Formula  Space group  Case  Functional  Remark  Result
MAX-phase Ti2AlN  -  point defect Cl_{N}, sublattice concentration 1/8  hybrid DFT (HSE06)  -  density of electronic states g(E) within roughly 0.4 eV on either side of the Fermi level 0.348 states/eV per atom
InGa5N3PAs2  Cm  -  PET-OMAD-S (machine-learned potential)  -  G_VRH 35.50 GPa; Hill Young's modulus EH 94.37 GPa; highest Gamma-point phonon wavenumber of the calculated cell 560.4 cm-1; formation energy referenced to the P31m phases of In6N3PAs2 and Ga6N3PAs2 59.64 meV per atom; Voigt-Reuss-Hill Poisson ratio ν_VRH 0.329; empirically predicted hardness HV 5.361 GPa
CoPt4  I4/m  (110) surface, 4.3 Å film  DFT (r2SCAN)  -  density of electronic states g(E) within roughly 0.2 eV on either side of the Fermi level 1.260 states/eV per atom; spin polarisation near the Fermi level -36.57 %; maximum local spin moment 2.286 μ_B
ordered Hf0.5Ti0.5Ge2 (110) surface  C2/m  slab thickness = 5.9 Å  hybrid DFT (HSE06)  -  vacuum work function 4.05 eV
HfZrBiSb  -  slab cut parallel to the (11-20) plane, approximately 10 Å thick  optB88-vdW  -  vacuum work function 3.91 eV
Al4Se3STe2  Cm  -  PET-OMAD-S+D3(BJ) (machine-learned potential)  -  K0 28 GPa
Pb2CdSeTe2  C2/m  point defect Vac_{Pb}^{×} (next to 1 Se and 5 Te), 36-atom cell, chemical potentials of the pure elements  hybrid DFT (HSE06)  doubtful: it includes the strain energy of another functional's geometry  E_form 2.12 eV
Co3GaAl3  R-3m  neutral Al-on-Ga antisite, 28-atom cell, from the pure elements  OFR2  doubtful: it includes the strain energy of another functional's geometry  E_form -0.26 eV
InGa2N2As (11-20) surface  P3m1  slab thickness = 3.6 Å  DFT (r2SCAN)  -  mean nearest-neighbour (NN) spacing 1.970 angstrom; film thickness measured between the outermost atomic centers 3.085 angstrom; shortest interatomic distance d_min 1.841 angstrom
ScGaAl4N6  P3m1  O substituting for N (site 2 of 6), 1 in 24  B1WC  -  calculated maximum gap around the Fermi energy 3.076 eV; calculated energy of the lowest unoccupied state relative to the highest occupied state 0.609 eV; total spin magnetic moment of the cell 1 μ_B; maximum local spin moment 0.164 μ_B
Ba2LaFeO6  Fm-3m  -  hybrid DFT (HSE06)  -  calculated maximum gap around the Fermi energy 1.985 eV; calculated energy of the lowest unoccupied state relative to the highest occupied state 1.985 eV; maximum local spin moment 2.915 μ_B
LaPd4Al  Cmmm  Hf substituting for La, 1 in 6  r2SCAN+SOC  -  density of electronic states g(E) within roughly 0.4 eV on either side of the Fermi level 0.385 states/eV per atom
Ga6As5Sb  P3m1  Cd substituting for Ga (site 2 of 6), 1 in 18  DFT (PBEsol)  -  calculated energy of the lowest unoccupied state relative to the highest occupied state 0.000 eV
Na2PdH4  I4/mmm  (100) surface, 13.1 Å film  mTASK  -  conduction band minimum below the vacuum level 1.74 eV
KAgF6  R-3m  -  SevenNet-l3i5+D3(BJ) (machine-learned potential)  -  K0 26 GPa
Rh3Sn7  Im-3m  point defect Vac_{Rh}^{×}, 40-atom host supercell  DFT (PBEsol)  -  density of electronic states g(E) within roughly 0.4 eV on either side of the Fermi level 0.434 states/eV per atom
Hf2Zr2S5Te3  Pm  isolated sheet, thickness of 2 layers  r2SCAN+D3(BJ)-ATM  -  density of electronic states g(E) within roughly 0.2 eV on either side of the Fermi level 0.104 states/eV per atom
CsCNSe  Pnma  (100) surface, 4.0 Å film  SCAN+rVV10  -  E_vac − E_VBM 5.79 eV
TlCrO2Cl2  Pmm2  -  rVV10  -  K0 39 GPa
ordered Sn0.5Ge0.5Te  C2  -  PBE0  doubtful  calculated maximum gap around the Fermi energy 1.218 eV; calculated energy of the lowest unoccupied state relative to the highest occupied state 1.218 eV
BeAl2Te4  I-4  neutral Al vacancy (site 2 of 2), 35-atom cell  DFT (PBEsol)  -  total spin magnetic moment of the cell 1 μ_B; maximum local spin moment 0.101 μ_B
Rb2NbF2Br4  C2/m  -  DFT (PBEsol)  -  atomic volume 29.1 Å³/atom
GdTlS2  R-3m  point defect P_{S}, with 12.5% phosphorus  DFT (r2SCAN)  doubtful  total spin magnetic moment of the cell 27.42 μ_B; maximum local spin moment 7.000 μ_B
Rb2TeBr2Cl2I2  C2/m  -  LAK  -  directionally averaged hole effective mass (harmonic mean) 1.056 m_e
NbMo2Se4Te2  Cm  isolated sheet, 1 ML  r2SCAN+D3(BJ)  -  mean nearest-neighbour (NN) spacing 2.591 angstrom; thickness between the outermost atoms 3.860 angstrom; a-axis length 3.341 angstrom; cell parameter along the b axis 17.86 angstrom
PtNi2Cu3 (11-20) surface  P-6m2  slab thickness = 7.7 Å  DFT (PBEsol)  -  net magnetic moment μ 0.12 Bohr magnetons per atom
TiSiO4  F-43m  point defect Vac_{Si}^{×}, 24-atom host supercell  r2SCAN+rVV10  -  total spin magnetic moment of the cell 4 μ_B; maximum local spin moment 0.791 μ_B
GaAlNAs  Cm  point defect Sn_{Ga} (next to 3 N), sublattice concentration 1/9  hybrid DFT (HSE06)  -  density of electronic states g(E) within roughly 0.4 eV on either side of the Fermi level 0.094 states/eV per atom
MnAl5  P-62m  -  DFT (PBEsol)  -  second-order elastic constant C44 64.70 GPa; Voigt-Reuss-Hill Poisson ratio ν_VRH 0.277; polycrystalline longitudinal sound velocity 7.412 km s⁻¹; polycrystalline transverse sound velocity 4.115 km s⁻¹; Debye temperature ΘD from the average sound velocity 564.6 K
AgInTiS3  Cmcm  -  r2SCAN+D3(BJ)-ATM  -  atomic volume 21.3 Å³/atom
Zr4CoPt (100) surface  I422  slab thickness = 6.5 Å  hybrid DFT (HSE06)  -  calculated VBM–CBM gap 0.00 eV
PtAg3  R-3m  -  DFT (PBEsol)  -  K0 156 GPa